Simulation summary

ordered K0.5Na0.5HS [Pm] | DFT-LDA | directional harmonic mean hole mass ⟨1/m_h*⟩⁻¹: 0.935 m0
ordered AgTa0.5Nb0.5O3 [R3], ε_biax = +1.2% in the (0001) plane | DFT (PBEsol) | directional harmonic mean hole mass ⟨1/m_h*⟩⁻¹: 2.026 m0 | strain energy E_s: 2.296 meV/atom | mean biaxial stress (tension positive): 2.738 GPa
Cd3F2Br2Cl2 [Fmmm], under uniaxial strain of -1% in the [001] direction | DFT-LDA (remark: doubtful) | directional harmonic mean hole mass ⟨1/m_h*⟩⁻¹: 0.635 m0
ordered Hf0.25Zr0.75S2 [P-4m2] | DFT (PBE) | directional harmonic mean hole mass ⟨1/m_h*⟩⁻¹: 0.391 m0